{"compound": "Au2Cu3", "space_group": "R-3m", "method": "r2SCAN meta-GGA", "ρλ along the c-axis [10⁻¹⁶ Ω m²]": 11.00}